Simulation summary

orthorhombic ordered BeI1.5Br0.5 [P2221]
functional: r2SCAN+rVV10
density: 4.34 g/cm³
energy above competing phases: 16 meV/atom
cohesive energy: 3.02 eV/atom

orthorhombic Na2NiO2 [Cmc21]
functional: DFT (PBEsol)
density: 3.88 g/cm³

monoclinic PtIrF8 [P21]
functional: DFT (PBE)
density: 5.13 g/cm³
energy above competing phases: 36 meV/atom
cohesive energy: 3.54 eV/atom

TmMg5In3 [Amm2]
functional: r2SCAN meta-GGA
density: 5.01 g/cm³
states at Fermi level: 0.374 per eV per atom

tetragonal LiGe [P4/mmm]
functional: r2SCAN meta-GGA
density: 4.27 g/cm³
energy above competing phases: 47 meV/atom
cohesive energy: 2.98 eV/atom
states at Fermi level: 0.27 per eV per atom
experiment: LiGe (I41/a): density = 3.75 g/cm³

orthorhombic CrNiRh [Amm2]
functional: r2SCAN meta-GGA
density: 9.51 g/cm³
energy above competing phases: 41 meV/atom
cohesive energy: 4.59 eV/atom
states at Fermi level: 0.86 per eV per atom

tetragonal KCuF4 [I4/mcm]
functional: r2SCAN meta-GGA
density: 3.23 g/cm³
energy above competing phases: 43 meV/atom
cohesive energy: 3.53 eV/atom

orthorhombic Ca4NiPt4Ag [Pmmm]
functional: r2SCAN meta-GGA
density: 8.84 g/cm³
cohesive energy: 4.63 eV/atom
states at Fermi level: 0.35 per eV per atom

tetragonal KTlO2 [I-42d]
functional: r2SCAN meta-GGA
density: 6.11 g/cm³
energy above competing phases: 82 meV/atom

monoclinic CsCrO3F (caesium fluorochromate) [Cc]
functional: r2SCAN meta-GGA
density: 3.57 g/cm³
energy above competing phases: -11 meV/atom
cohesive energy: 4.47 eV/atom

orthorhombic Li6CCl2 [Immm]
functional: r2SCAN meta-GGA
density: 1.54 g/cm³
energy above competing phases: 183 meV/atom
cohesive energy: 2.94 eV/atom

monoclinic Mg2V3O6 [C2/m]
functional: r2SCAN+rVV10
density: 4.54 g/cm³
energy above competing phases: 9 meV/atom
cohesive energy: 5.97 eV/atom

SrAl2Si2 [I4/mmm]
functional: r2SCAN meta-GGA
density: 3.08 g/cm³
energy above competing phases: 63 meV/atom
cohesive energy: 3.96 eV/atom
states at Fermi level: 0.14 per eV per atom

rhombohedral Be3N2 (triberyllium dinitride) [R-3m]
functional: r2SCAN meta-GGA
density: 2.32 g/cm³
cohesive energy: 5.24 eV/atom
experiment: Be3N2 (Mn2O3 type, Ia-3): density = 2.7 g/cm³ (X-ray)

rhombohedral YBiSe3 [R3m]
functional: r2SCAN+rVV10
density: 6.22 g/cm³
energy above competing phases: 36 meV/atom
cohesive energy: 4.28 eV/atom

monoclinic LiFeSiO4 [Pc]
functional: r2SCAN+U
density: 3.04 g/cm³
energy above competing phases: 69 meV/atom

orthorhombic Co2InSe4 [Pmn21]
functional: r2SCAN meta-GGA
density: 5.31 g/cm³
energy above competing phases: 114 meV/atom
cohesive energy: 3.48 eV/atom
states at Fermi level: 0.79 per eV per atom

orthorhombic CsHo2CuSe4 [Cmcm]
functional: DFT (PBE)
density: 6.37 g/cm³
energy above competing phases: 18 meV/atom

rhombohedral PdAuGa4 [R-3m]
functional: r2SCAN meta-GGA
density: 8.89 g/cm³
energy above competing phases: 3 meV/atom
cohesive energy: 3.49 eV/atom
states at Fermi level: 0.35 per eV per atom

monoclinic IrS2 (iridium(IV) sulfide) [C2/m]
functional: r2SCAN meta-GGA
density: 7.56 g/cm³
energy above competing phases: 47 meV/atom
cohesive energy: 4.82 eV/atom
states at Fermi level: 0.31 per eV per atom
experiment: IrS2 (Pnma): density = 8.43 g/cm³ (300 K), cohesive energy = 4.77 eV per atom

orthorhombic MnIrP [Pnma]
functional: DFT (PBE)
density: 11.41 g/cm³
energy above competing phases: 77 meV/atom
cohesive energy: 5.36 eV/atom
states at Fermi level: 0.26 per eV per atom

ClO2F [P1]
functional: r2SCAN+rVV10
density: 2.23 g/cm³
cohesive energy: 2.27 eV/atom

HgO [P4122]
functional: r2SCAN+D4
density: 9.40 g/cm³
experiment: HgO (Pnma): density = 11.3 g/cm³

4H-gallium(III) phosphide [P63mc]
functional: r2SCAN+rVV10
density: 4.16 g/cm³
energy above competing phases: -433 meV/atom
cohesive energy: 3.80 eV/atom
experiment: GaP (F-43m): density = 4.13 g/cm³ (theoretical density), cohesive energy = 165.6 kcal/mol (298 K)